We ran r2SCAN meta-GGA on an O atom (bonded to 2 Ga and 1 Zn; 2.50 Å from the defect) at an O vacancy holding one H (charge +1; as H on metal; the missing O was bonded to 3 Ga; nearest metals Ga at 1.8 Å, Ga at 2.0 Å, Ga at 2.3 Å, Zn at 3.2 Å and Ga at 3.3 Å) in Ga-Zn-O in the amorphous phase (Ga:Zn at. ratio 2:1) (remark: such values missed their lab check; a learned potential made the glass) and found that its ¹⁷O quadrupolar coupling constant C_Q is 5.50 MHz and its electric-field-gradient (EFG) asymmetry η is 0.76.
We ran RPBE ΔSCF on r2SCAN+rVV10 geometries on a C atom (bonded to H and 2 C; C-C 1.38 to 1.48 Å) of intact adsorbed MgCp2 on (111) surface of iridium with 25% of its fcc hollows occupied by oxygen in a 2×2 superstructure (surface concentration Γ = 0.98 nm⁻²) (remark: not checked against measurements; partly dissociated, with a bond stretched by over 18%) and found that its core-level C 1s binding-energy shift (relative to C bonded to H, 2 C and Mg in gaseous MgCp2, after adding the adsorbate-free surface's work function) is -0.69 eV.